{"compound": "Ta at the Rh(111)/3C-SiC(111) coincidence interface with Si-terminated SiC", "system": "one solute atom per 0.75 nm², matched at 4:3 surface cells, rotated by 30°, SiC strained by 0.7% and 0.7%", "method": "RPBE", "remark": "the same calculation in r2SCAN missed its lab check; an idealized interface, with no sites tried inside the SiC; the conductor would break within itself first; includes a transfer of charge that parted faces wouldn't have", "Rice-Wang embrittlement energy per solute atom, signed negative for embrittlers and positive for cohesion enhancers, solute ending up on the SiC fracture surface [eV]": 3.50}
{"compound": "gaseous Sn(C7H5O2)2(Me)2 (C7H5O2 has SMILES O=c1cccccc1[O-])", "system": "from the crystal with space group P21/c, 4 formula units per primitive cell", "method": "rev-vdW-DF2", "molecular dipole moment [D]": 3.71, "lowest harmonic vibrational frequency [cm-1]": 16, "mean Sn–O bond distance [angstrom]": 2.213, "mean Sn–C bond distance [angstrom]": 2.163}
{"compound": "the reaction CH3OH* → CH2OH* + H* on Rh(211) precovered with 1.7 (MeCp) per nm²", "system": "1.78 nm² cell", "method": "optB88-vdW//rev-vdW-DF2", "remark": "the same calculation in rev-vdW-DF2 missed its lab check on clean surfaces' barriers; the layer has a lower arrangement that the search missed; any barrier to entering the layer is left out", "transition-state level on the energy profile, with the gas-phase reactant as zero [eV]": -0.20}
{"compound": "heavily Si-doped InAlP2 (P-4m2) with 3.12% substitution on the Al sublattice (3.4×10²⁰ cm⁻³)", "system": "ordered alloy, periodic array of neutral dopants, at the undoped r2SCAN lattice, no spin-orbit coupling", "method": "DFT-r2SCAN", "remark": "not checked against measurements", "conduction valley energy at k = 0.21·Z (from Γ) relative to the CBM in the undoped host [eV]": 0.133, "Δ(E_valley − E_CBM) on doping for the conduction valley at fraction 0.21 from Γ toward Z [eV]": -0.036, "ER − Ec in the undoped host [eV]": 0.264, "doping-induced change in the energy of the R-point electron valley above the conduction band edge [eV]": 0.001}
{"compound": "a-Ga-Zn-O (cation ratio Ga:Zn = 5:1)", "system": "Ga atom (bonded to 5 O; to 4 O without the defect; 2.71 Å from the defect) at interstitial H (charge -1; as a hydroxyl; nearest metals Ga at 2.3 Å, Ga at 2.6 Å, Ga at 2.7 Å, Zn at 3.0 Å and Ga at 3.2 Å)", "method": "LAK on r2SCAN geometries", "remark": "such values missed their lab check; a learned potential made the glass; metals trap two of the electrons; includes a lasting rearrangement of the glass", "⁷¹Ga quadrupole coupling constant (C_Q) [MHz]": 11.8}
{"compound": "SiH2Cl adsorbed at 0.7 iPr-DAD nm⁻² precoverage on the Si-terminated CoSi2(111) surface", "system": "1.49 nm² cell, iPr-dad: 1,4-diisopropyl-1,4-diazabutadiene", "method": "RPBE//rev-vdW-DF2", "remark": "the same calculation in rev-vdW-DF2 missed its lab check on clean surfaces", "energy of formation from SiH4(g), HCl(g) and H2(g) [eV]": -1.17}
{"compound": "InAlP2 (space group P-4m2) with 12.5% of the Al atoms replaced by C (1.4×10²¹ cm⁻³)", "system": "ordered alloy, periodic array of neutral dopants, at the undoped r2SCAN lattice, site symmetry m, no spin-orbit coupling", "method": "DFT-r2SCAN", "remark": "not checked against measurements; another form is close in energy, and other methods may prefer it; the valence band edge is ill-defined", "calculated ε̄_p(min) − EV of the in-gap C p level, minority spin [eV]": 1.50, "calculated minimum energy of the minority-spin C p impurity band in the band gap, measured from the valence-band edge [eV]": 1.40, "calculated top of the minority-spin C p impurity band in the band gap, measured from the valence band maximum [eV]": 1.56, "filling fraction of the minority-spin C p state in the bandgap [%]": 0.0, "C site projection of the spin-minority C p-derived gap state [%]": 31}
{"compound": "hydroxylated monoclinic ZrO2(-111), with 4.5 bridging OH per nm²", "system": "surface Zr atom (bonded to 6 O, and to C of the adsorbate; 1.6 Å below the adsorbate-free surface's top heavy atom) beside intact adsorbed Pt(MeCp)Me3, coverage 0.75 per nm²", "method": "r2SCAN ΔSCF on r2SCAN+rVV10 geometries", "remark": "its lab check passed, but had no case like this; its calibration, in a metal, may not carry over; less sure for a transition metal in a compound", "EB(Zr 3d5/2) (adsorbate-free surface E_vac = 0, calibrated to one experimental line) [eV]": 185.81}
{"compound": "rutile TiO2", "space_group": "P42/mnm", "system": "point defect Ir_Ti, charge +2, spin 3/2, about D2h symmetry, nucleus: Ti with 6 O at 1.86 to 2.06 Å, 3.06 Å from the atom with the most spin, mean of 2 alike", "method": "DFT-HSE06", "remark": "hardly checked against measurements for such a metal", "principal titanium-47 hyperfine parameter closest to zero [MHz]": -2.73, "principal value of A(⁴⁷Ti) with the second-largest magnitude [MHz]": -3.11, "⁴⁷Ti hyperfine matrix eigenvalue with the largest absolute value [MHz]": -4.90, "core-polarization (CP) term of the ⁴⁷Ti contact hyperfine interaction [MHz]": -0.12}
{"compound": "(0001)-oriented α-Al2O3 with its surface hydroxylated to 15.3 bridging OH per nm²", "system": "C atom (in a molecule with no bond to the surface; bonded to 3 H and Hf) of intact adsorbed Hf(MeCp)2Me(OMe), coverage 0.73 per nm²", "method": "r2SCAN+rVV10", "minimum C–H bond length [angstrom]": 1.09, "C-H bond length (max) [angstrom]": 1.10, "carbon–hafnium bond length [angstrom]": 2.25, "z coordinate relative to the highest non-hydrogen atom of the slab without adsorbate [angstrom]": 6.0}
{"compound": "In-doped wurtzite CdSe (P6₃mc) with In on 2.78% of the Cd sites (4.9×10²⁰ cm⁻³)", "system": "periodic array of neutral dopants, at the undoped r2SCAN+rVV10 lattice, no spin-orbit coupling", "method": "HSE06 on r2SCAN geometries", "remark": "this method missed its lab check", "optical bandgap increase with EF raised rigidly in the undoped host bands to give the same electron count [eV]": 1.262, "optical effective mass m*_opt from rigidly filling the undoped host's conduction band with as many electrons [m_0]": 0.315, "ħω_p (unscreened, undoped host in the RBA, equal electron density) [eV]": 1.46}
{"compound": "periclase (MgO)", "system": "point defect Zn_Mg, net spin 1 μB at charge +1 and 0 μB at charge 0", "method": "DFT-HSE06", "remark": "such energies were too low in their lab check", "vertical emission energy for radiative electron capture at charge state +1 [eV]": 5.56, "vertical hole photoionization energy of the defect in charge state +1 [eV]": 0.98}
{"compound": "3C-SiC", "space_group": "F-43m", "system": "Te_Si-V_Si pair, in the lowest form on its migration path", "method": "DFT-PBEsol", "remark": "depends on the cell's size; not checked against measurements", "relaxation volume ΔV_rel of the 0 charge state [Å3]": -2.5}
{"compound": "a-Ta2O5 with 4.7 OH/nm²", "system": "reaction O-H* + O-Ti(OiPr)3* → (O)2Ti(OiPr)2* + iPrOH (later ligand exchange; following O-H* + Ti(OiPr)4 → O-Ti(OiPr)3* + iPrOH; the grafted Ti is bonded to two O and one OH of the surface), 1.27 nm² cell", "method": "transition-state theory on rev-vdW-DF2//r2SCAN+rVV10", "remark": "r2SCAN+rVV10 missed its lab check on barriers; one patch of a glass that a learned potential made; the products lie above the transition state", "log₁₀ of the first-order rate constant for crossing the barrier from the start of the path, in s⁻¹, at 100 °C": 11.6, "log₁₀ of the first-order rate constant for crossing the barrier from the start of the path, in s⁻¹, at 200 °C": 11.8, "log₁₀ of the first-order rate constant for crossing the barrier from the start of the path, in s⁻¹, at 300 °C": 11.9, "log₁₀ of the first-order rate constant for crossing the barrier from the start of the path, in s⁻¹, at 400 °C": 12.0}
{"compound": "O vacancy with two H inside, in amorphous InGaZnO (cation ratio In:Ga:Zn = 2:1:1)", "system": "mean over sites", "method": "HSE06 (relaxed in HSE06) + transition-state theory with r2SCAN prefactors", "remark": "a learned potential made the glass; not checked against measurements; a larger cell would probably lower r2SCAN's barrier at some sites", "common logarithm of the lowest-barrier rate per second for two H on metal sites combining into H2, q = 0, 100 °C": -4.6, "common logarithm of the lowest-barrier rate per second for two H on metal sites combining into H2, q = 0, 250 °C": 0.7}
{"compound": "HfF4(100) surface", "system": "ligand transfer F* + AlH(CH3)2 → H* + AlF(CH3)2, which hands H to a top Hf atom (originally bonded to 6 F), 1.52 nm² cell", "method": "transition-state theory on rev-vdW-DF2//r2SCAN+rVV10", "remark": "r2SCAN+rVV10 missed its lab check on barriers; a higher saddle may lie on the way; a lower path may exist; the products lie above the transition state", "log10 of the rate coefficient in s⁻¹ for crossing the activation barrier from the adsorbed state, 150 °C": 6.2, "log10 of the rate coefficient in s⁻¹ for crossing the activation barrier from the adsorbed state, 250 °C": 7.4, "log10 of the rate coefficient in s⁻¹ for crossing the activation barrier from the adsorbed state, 350 °C": 8.2}